First-principles data

We ran r²SCAN on Pt$_8$Cu$_2$Ga (space group C2/m) and found that its unscreened plasma energy of free electrons is 3.34 eV, its least unscreened plasma energy over polarisations is 3.20 eV, its plasmonic quality −ε1/ε2 at 633 nm is 0.51, its sunlight absorbed by an opaque piece is 31 %, its daylight through a 10 nm film is 16 % and its width of hyperbolic range is 0.00 eV.
We ran r²SCAN on Ca$_6$Au$_5$Ga (space group Immm) and found that its interband ε2 (0.5 eV) is 94, its interband ε2 (0.75 eV) is 39, its interband ε2 (1 eV) is 15, its interband ε2 (1.25 eV) is 8.3, its interband ε2 (1.5 eV) is 5.0 and its interband ε2 (2 eV) is 3.0.
When Li2CdSiO4 (space group Pnma) is calculated with r²SCAN, the field gradient Vzz (Li) is 0.055 ×10²¹ V/m², the field gradient's asymmetry (Li) is 0.63, the quadrupole coupling size (Li) is 0.053 MHz, the highest NQR line (Li) is 0.028 MHz, the field gradient Vzz (Cd) is -8.63 ×10²¹ V/m² and the field gradient's asymmetry (Cd) is 0.61.
We ran r²SCAN on ordered Hf$_{0.25}$Zr$_{0.75}$O$_2$ (space group P1) and found that its electron density of states mass is 5.2 m_e, its effective density of conduction states at 300 K is 3e+20 per cm³, its distance to the next conduction band is 0.07 eV, its hole mass is 2.2 m_e, its hole density of states mass is 2.7 m_e and its effective density of valence states at 300 K is 1.1e+20 per cm³.
We ran r²SCAN on LaY$_2$Ni (space group Cmcm) and found that its mean Bader charge (La) is 0.50 e, its mean Bader charge (Y) is 0.87 e and its mean Bader charge (Ni) is -2.25 e.
We ran r²SCAN on Sc4MgPdGa2 (space group R-3m) and found that its quadrupole coupling size (Pd) is 88.1 MHz, its highest NQR line (Pd) is 26.4 MHz, its field gradient Vzz (Ga) is 0.32 ×10²¹ V/m², its field gradient's asymmetry (Ga) is 0.00, its quadrupole coupling size (Ga) is 1.33 MHz and its highest NQR line (Ga) is 0.665 MHz.
We ran r2SCAN+rVV10 on NaBi$_2$PaS$_6$ (space group R3) and found that its volume is 26.2 Å³ per atom.
When BaLaB$_{12}$ (space group P4/mmm) is calculated with r²SCAN, the interband ε2 (3 eV) is 5.4 and the interband ε2 (5 eV) is 8.3.